Computed values

We ran r2SCAN ΔSCF on r2SCAN+rVV10 geometries on a surface Al atom (bonded to 6 O; 0.6 Å below the adsorbate-free surface's top heavy atom) beside intact adsorbed AlEt3 on pristine α-Al$_{2}$O$_{3}$(0001) (areal coverage of 0.73 per square nanometer) (remark: its lab check passed, but had no case like this; at best metastable, as a reacted form is lower) and found that its core-level Al 2p3/2 binding-energy shift (relative to the substrate's own line) is 0.01 eV, its initial-state part of the Al 2p3/2 shift (relative to the substrate's own line) is -0.13 eV and its final-state (screening) part of the Al 2p3/2 shift (relative to the substrate's own line) is 0.14 eV.